First-principles data

A Si atom (bonded to 4 O, and to O of the surface) of intact adsorbed Si(OEt)4 on bare monoclinic HfO2(-111) (coverage 0.76 per nm²) was studied in HSE06 ΔSCF on r2SCAN+rVV10 geometries (remark: its lab check passed, but had no case like this), where its E$_{B}$(Si 2p3/2) (adsorbate-free surface E$_{vac}$ = 0, calibrated to one experimental line) equals 108.33 eV.
Within r2SCAN+rVV10, the reaction Nb-O + H2 → Nb-H + H-O of one molecule with one Nb-O bond in amorphous Nb2O5 (at one 3.99 Å bond picked for a low transition state, with the attacked Nb bonded to 6 O, and the leaving O to 2 Nb at angles of 55° and 167° to the bond) (remark: a learned potential made the glass) is found to have a calculated band gap E$_{g}$ at Γ of the pristine host (no molecule present) of 3.06 eV and a calculated Γ-point electronic gap of the cell in the initial state (molecule in place, not yet reacted) of 3.06 eV.
Within HSE, an Au$_{\mathrm{Zn}}$ center in zincblende ZnSe (F-43m) (in its lowest form at each charge) (remark: not checked against measurements) is found to have a charge-state transition level (+/0) referenced to the VBM of 0.12 eV, a pressure dependence of the (+1/0) level above E$_{V}$, d(E$_{T}$ − E$_{V}$)/dP of -14 meV/GPa and a shift per unit pressure of the (+1/0) trap depth measured from the conduction band edge, E$_{C}$ − E$_{T}$ of 86 meV/GPa.
C$_{\mathrm{Si}}$-F$_{\mathrm{C}}$ in 4H-SiC (4H polytype, charge +2, spin 1/2, on the hexagonal site of Si and the quasi-cubic site of C, about Cs symmetry, nucleus: F with 2 Si at 1.89 Å, part of the defect, 2.7 Å from the atom with the most spin) was studied in r2SCAN on HSE06 geometries (remark: in a test radical the isotropic part was over 25% off the all-electron value), where its ¹⁹F isotropic hfc constant equals 498 MHz and its anisotropic ¹⁹F hyperfine constant b (A∥ = a + 2b) equals 8.61 MHz.
A Pt$_{\mathrm{Si}}$ center in ZrSi$_{2}$ (Cmcm) (the lowest of the inequivalent sites) was studied in optB86b-vdW on r2SCAN geometries (remark: not checked against measurements), where its defect formation energy of dissolved Pt, chemical potentials fixed by bulk Pt and bulk Si equals -0.91 eV.
B on Si's site next to interstitial Cu in alpha-quartz SiO2 (P3221) (net spin 1 μB at charge -1 and 0 μB at charge -2, in a metastable form at charge -2) was studied in HSE (remark: one charge is never the lowest (negative U); such values missed their lab check), where its Franck–Condon relaxation energy in charge state -1 after a vertical transition from charge state -2 equals 1.44 eV, its Huang–Rhys factor on the q = -1 potential energy surface, starting from the q = -2 structure equals 33, its effective phonon energy at charge -1, -1/-2 configuration coordinate equals 36 meV, its Franck–Condon relaxation energy in charge state -2 after a vertical transition from charge state -1 equals 1.57 eV, its Huang–Rhys factor on the q = -2 potential energy surface, starting from the q = -1 structure equals 33 and its effective phonon energy at charge -2, -1/-2 configuration coordinate equals 40 meV.
SiH$_{3}$Cl* dissociation to SiH$_{3}$* and Cl* on C$_{6}$H$_{6}$-precovered (1.7 nm⁻²), Si-terminated C54-TiSi$_{2}$(111) (1.82 nm² cell) was studied in r2SCAN+rVV10//rev-vdW-DF2 (remark: the same calculation in rev-vdW-DF2 missed its lab check on clean surfaces' barriers; only an estimate, as no saddle converged; the clean surface's value is doubtful; the clean surface's cell may differ in width), where its change in transition-state energy from the clean surface, with both energies relative to the gas equals -0.27 eV.
Within GGA-PBEsol, the Ru_Ni substitutional defect at the (101) twin boundary in MnP-type NiSi (one solute atom per 1.01 nm²) (remark: not checked against measurements; the fracture surfaces are metastable) is found to have a Rice-Wang change in cleavage work per impurity atom (negative when embrittling), impurity at its minimum-energy site on either cleaved surface of -0.44 eV.
Within HSE06-D3(BJ)//r2SCAN+rVV10, the etch step *In + *PH2 + HBr(g) → *In-Br + PH3(g) (HBr turning PH2 into PH3; once the site has reacted with 2 HBr) on bare InP(110) (1.47 nm² cell) (remark: not checked against measurements; the reference surface relaxed to a lower form) is found to have an E$_{ads}$ before reaction (negative = bound) of -0.42 eV, an overall reaction energy, separated reactants to separated products of -0.57 eV and an energy of the adsorbed products relative to the separated reactants, before desorption of -1.91 eV.
inward hydrogen diffusion at Al$_{3}$Ti(110) (Al-terminated) (the most weakly bound atom of an adsorbed layer of 10.0 H atoms/nm² (7 per cell), with the others left on the surface, from its most stable site on the surface to that up to 2.15 Å deep) was studied in r2SCAN+rVV10 on rescaled rev-vdW-DF2 geometries (remark: not checked against measurements), where its overall ΔE‡ (no ZPE correction) equals 0.47 eV.
Within RPBE on rescaled r2SCAN geometries, an unsupported (0001) film with a thickness of 1.28 nm, made of WC (P-6m2) (9 atomic layers, both faces W-terminated, with 6.8 O atoms/nm² adsorbed in an ordered layer on the top face, 300 K, current along [1-100]) (remark: not checked against measurements) is found to have a width-normalised ballistic conductance for a chemical potential shift of -0.2 eV of 5.90 G₀/nm, a width-normalised ballistic conductance for a chemical potential shift of -0.1 eV of 5.81 G₀/nm, a width-normalised ballistic conductance for a chemical potential shift of +0.1 eV of 5.44 G₀/nm and a width-normalised ballistic conductance for a chemical potential shift of +0.2 eV of 5.32 G₀/nm.
Within RPBE, Mo solute atom at the Σ3 (112) symmetric tilt grain boundary about [1-10] in fcc Ir (one solute atom per 0.72 nm²) (remark: the same calculation in r2SCAN missed its lab check) is found to have a ΔE$_{seg}$ for the most stable segregation site, bulk Ir substitutional reference (negative = attractive) of 0.08 eV.
Within r2SCAN+rVV10, interstitial H in Al2SbAs (P-4m2) (an ordered alloy) is found to have a shortest H–As separation, defect charge +1 of 1.52 Å and a shortest H–Al separation, defect charge -1 of 1.77 Å.
a single manganese atom on the clean, distorted (100) face of cubic TaN was studied in rev-vdW-DF2 (remark: a soft, vacancy-free slab, unlike the real crystal), where its adatom–N bond length (shortest) at the lowest-barrier diffusion transition state equals 2.60 Å, its saddle-point height over the outermost atom of the clean surface, lowest-energy hopping path equals 1.71 Å, its q$_{Bader}$ at the saddle point of the easiest hop equals 0.14 e and its magnitude of the adatom's Hirshfeld spin moment at the transition state of the lowest-barrier hop equals 4.36 μB.
Within r2SCAN ΔSCF on r2SCAN+rVV10 geometries, an O atom (bonded to C, and to La of the surface; accepting an H bond from O) of intact adsorbed acetylacetone (enol) on hydroxylated hexagonal La$_{2}$O$_{3}$(0001) (10.0 OH/nm²) (coverage 0.83 per nm²) (remark: its lab check passed, but had no case like this; one of several forms of this termination; the surface is metastable, as it has a lower form; the substrate's O line converged slowly; at best metastable, as a reacted form is lower; a bond of the surface opens; a little less sure, as it converged slowly) is found to have an oxygen 1s core-electron binding energy shift (ΔCEBE) from the same level in the substrate of 2.37 eV and a ΔBE_final(O 1s) vs. substrate peak of 1.14 eV.
Within r2SCAN-D4/SMD//B3LYP-D4 with no outer waters, the aqueous conversion of [MnBr(H2O)5]⁺ (octahedral, sextet) to [MnBr(H2O)4]⁺ (trigonal bipyramidal, sextet) (balanced by liquid water) (remark: not checked against measurements) is found to have a standard Gibbs free energy change at 25 °C of 12.0 kJ/mol.
Ni(CH2CHCH2)Cp adsorbed on Si-terminated NiSi2(111) precovered with 5.2 CH3 per nm² (1.15 nm² cell) was studied in r2SCAN+rVV10//rev-vdW-DF2 (remark: the same calculation in rev-vdW-DF2 missed its lab check on clean surfaces), where its ΔE$_{f}$ (ref. gaseous Ni(C3H5)(C5H5)) equals -0.92 eV and its ΔE$_{ads}$ relative to the clean surface (positive = weaker adsorption) equals 1.02 eV.
a Ga vacancy near the SiO$_{2}$ interface on both polar faces of Al$_{0.25}$Ga$_{0.75}$N (1.2 Å into the Al0.25Ga0.75N from interface 2, the N face, (000-1), of Al0.25Ga0.75N against SiO2, at a site bonded to 4 N) was studied in HSE (remark: one site in one model; the defect moves or rebonds away from this site), where its total spin magnetization in charge state -3 equals 0.00 μB and its shortest distance between N atoms on opposite sides of the vacancy, charge state -3 equals 2.84 Å.
Within rev-vdW-DF2, HCOOH adsorbed on Mo(321) precovered with 6.3 Br per nm² (1.11 nm² cell) (remark: this method missed its lab check on clean surfaces) is found to have an adsorption energy, with more negative values meaning stronger binding of -0.91 eV and a ΔE$_{ads}$ relative to the clean surface (positive = weaker adsorption) of 0.86 eV.
Within HSE, cation-codoped polar orthorhombic Hf$_{0.5}$Zr$_{0.5}$O$_{2}$ containing Y (9.38% of cation sites) and V (9.38% of cation sites) (stress-free, one quasi-random Hf13Zr13Y3V3O64 cell, single domain, axis 1 the long one and 3 along the polarization as counted from fluorite) (remark: not checked against measurements; the polar phase is strongly distorted) is found to have an elastic constant C$_{44}$ of 56 GPa, an elastic constant C$_{55}$ of 17 GPa and an elastic constant C$_{66}$ of 64 GPa.
a Si dangling bond (backed by two O and one Si) with added Br near the interface of SiO2 on Si(110) (1.4 Å into the amorphous SiO2 from interface 1) was studied in r²SCAN (remark: one site in one model; the site was built around H, so may be tight; a lower structure may be missing; not checked against measurements), where its binding energy of Br relative to a free Br atom (positive if bound), charge state 0 before and after binding equals 3.34 eV, its binding energy relative to an isolated Br atom with the Fermi level at the Si valence band maximum (positive = bound) equals 3.05 eV, its binding energy relative to an isolated Br atom with the Fermi level at Si midgap (positive = bound) equals 3.34 eV and its Br detachment energy to a free atom (electron chemical potential at the Si conduction band bottom, positive if bound) equals 3.34 eV.
Within GGA-PBEsol, Hg substituting for Al at the Σ9 (221)[1-10] symmetric tilt grain boundary in fcc Al (one Hg atom per 0.48 nm² of boundary, pulled along its normal at 0 K with the lateral lattice held, 80-site bicrystal 5.6 Å across at its narrowest with boundaries 14 Å apart) (remark: not checked against measurements; usually a few % past an instability) is found to have an ideal tensile strength σ$_{max}$ (peak normal stress) of 8.6 GPa.
Si–O bond cleavage in Si(OSiH$_{3}$)F$_{2}$-OSiH$_{3}$ (a cluster model of SiO$_{2}$) by F⁻ in aqueous solution (2 further explicit waters, etchant at 1 mol/L, associative path) was studied in DLPNO-CCSD(T)/CBS//B3LYP-D4 plus ωB97M-V/SMD solvation (remark: this method missed its lab check; the change with temperature is unreliable), where its decadic logarithm of the Eyring–Polanyi rate per bond in s⁻¹ at 80 °C with etchant at 1 mol dm⁻³ equals 1.0.
An O atom (bonded to 1 In and 2 Ga; 2.06 Å from the defect) at an O vacancy (charge +2; the missing O was bonded to 1 In and 2 Ga; nearest metals Ga at 1.8 Å, In at 1.9 Å, Ga at 2.9 Å, Ga at 3.2 Å and In at 3.7 Å) in amorphous In-Ga-O with In:Ga = 1:1 was studied in LAK on r2SCAN geometries (remark: such values missed their lab check; a learned potential made the glass), where its NQCC C_Q for ¹⁷O equals 5.76 MHz.